{"compound": "MgHgCdS3", "space_group": "P3m1, No. 156", "method": "DFT (r2SCAN)", "me* [m₀]": 0.15}
{"compound": "In2BP2As", "space_group": "I-4m2, No. 119", "method": "MS2", "remark": "doubtful: it includes the strain energy of another functional's geometry", "ΔEf [eV/atom]": 0.09}